First-principles data

Compound	Symmetry	System	Method	Remark	Result
SnGeSe2	P21/m	sheet, 1 layer	rev-vdW-DF2	-	mean distance to the nearest neighbour 2.630 Å; height between the outermost atoms 8.430 Å; lattice constant a 4.056 Å; lattice constant b 4.434 Å
Ga₄AlP₅ (112̄0)	R3m, rhombohedral	7.7-Å-thick slab	PBEsol	-	mean distance to the nearest neighbour 2.332 Å; distance between the film's outermost nuclei 6.247 Å; shortest distance between two atoms 2.318 Å
Ge2Sb2Se5	P-3m1	sheet, 2 layers	r2SCAN+rVV10	-	mean distance to the nearest neighbour 2.789 Å; height between the outermost atoms 29.49 Å; mean spacing of the layers 16.17 Å
In₂BAs₃ (112̄0)	P3m1, trigonal	4.1-Å-thick slab	PBE	-	mean distance to the nearest neighbour 2.321 Å; distance between the film's outermost nuclei 2.993 Å; shortest distance between two atoms 2.018 Å
InGaSb₂ (100)	Pmn2₁, orthorhombic	6.7-Å-thick slab	r2SCAN	-	mean distance to the nearest neighbour 2.696 Å; distance between the film's outermost nuclei 5.166 Å; shortest distance between two atoms 2.628 Å
In₂SeS	P3̄m1, trigonal	ultrathin sheet, 1-layer-thick film	PBE+D3(BJ)	-	mean distance to the nearest neighbour 2.597 Å; height between the outermost atoms 5.287 Å; lattice constant a 3.944 Å
epsilon-TaN (101̄0)	P6̄2m, hexagonal	10.6-Å-thick slab	PBE	-	mean distance to the nearest neighbour 2.029 Å; distance between the film's outermost nuclei 9.035 Å; shortest distance between two atoms 1.926 Å
Ba₂PCl (112̄0)	R3̄m, rhombohedral	4.6-Å-thick slab	r2SCAN	-	mean distance to the nearest neighbour 2.982 Å; distance between the film's outermost nuclei 1.993 Å; shortest distance between two atoms 2.957 Å
Sn2CGe	R3m	(11-20) surface, 4.0 Å film	PBE	-	mean distance to the nearest neighbour 2.236 Å; distance between the film's outermost nuclei 3.299 Å; shortest distance between two atoms 2.081 Å
TiTaC	Imma	(110) surface, 8.7 Å film	PBEsol	-	mean distance to the nearest neighbour 2.103 Å; distance between the film's outermost nuclei 6.764 Å; shortest distance between two atoms 2.081 Å
ScVGe₄ (110)	F222, orthorhombic	6.6-Å-thick slab	PBE	-	mean distance to the nearest neighbour 2.564 Å; distance between the film's outermost nuclei 6.161 Å; shortest distance between two atoms 2.495 Å
W₂GeSi₃ (010)	Amm2, orthorhombic	4.6-Å-thick slab	PBEsol	-	mean distance to the nearest neighbour 2.549 Å; distance between the film's outermost nuclei 3.062 Å; shortest distance between two atoms 2.521 Å
RhCo2	P-3m1	(10-10) surface, 8.9 Å film	PBEsol	-	mean distance to the nearest neighbour 2.441 Å; distance between the film's outermost nuclei 7.521 Å; shortest distance between two atoms 2.381 Å
YLuO₃ (112̄0)	P3̄m1, trigonal	5.4-Å-thick slab	PBE	-	mean distance to the nearest neighbour 2.161 Å; distance between the film's outermost nuclei 3.952 Å; shortest distance between two atoms 2.042 Å
IrRh2Sn	I4/mmm	(100) surface, 7.9 Å film	PBEsol	-	mean distance to the nearest neighbour 2.686 Å; distance between the film's outermost nuclei 6.279 Å; shortest distance between two atoms 2.656 Å
Ag₃Cd (100)	Pnnm, orthorhombic	10.0-Å-thick slab	PBEsol	-	mean distance to the nearest neighbour 2.854 Å; distance between the film's outermost nuclei 8.736 Å; shortest distance between two atoms 2.821 Å
Bi₂Te₂S	R3̄m, rhombohedral	ultrathin sheet, 1-layer-thick film	PBE+D3(BJ)	-	mean distance to the nearest neighbour 3.009 Å; height between the outermost atoms 7.070 Å; lattice constant a 4.225 Å
FeSbAs (100)	Pmn2₁, orthorhombic	7.5-Å-thick slab	PBEsol	doubtful	mean distance to the nearest neighbour 2.337 Å; distance between the film's outermost nuclei 6.131 Å; shortest distance between two atoms 2.236 Å
Fe2Ni2AsP	R-3m	(11-20) surface, 3.7 Å film	PBEsol	-	mean distance to the nearest neighbour 2.213 Å; distance between the film's outermost nuclei 2.187 Å; shortest distance between two atoms 2.169 Å
Sn₃Se₂S₄	P1̄, triclinic	ultrathin sheet, 2-layer	r2SCAN+D3(BJ)	-	mean distance to the nearest neighbour 2.594 Å; height between the outermost atoms 9.300 Å; mean spacing of the layers 6.080 Å
Al₄As₃Sb (010)	Cm, monoclinic	6.2-Å-thick slab	PBE	-	mean distance to the nearest neighbour 2.494 Å; distance between the film's outermost nuclei 4.919 Å; shortest distance between two atoms 2.443 Å
gamma-Y₂Si₂O₇ (010)	-	10.8-Å-thick slab	PBEsol	-	mean distance to the nearest neighbour 1.740 Å; distance between the film's outermost nuclei 9.822 Å; shortest distance between two atoms 1.625 Å
Ag (001)	-	4.1-Å-thick slab	PBEsol	-	mean distance to the nearest neighbour 2.828 Å; distance between the film's outermost nuclei 1.971 Å; shortest distance between two atoms 2.828 Å
Na2CdSnSe4	C2/m	(010) surface, 4.0 Å film	PBEsol	-	mean distance to the nearest neighbour 2.648 Å; distance between the film's outermost nuclei 2.559 Å; shortest distance between two atoms 2.544 Å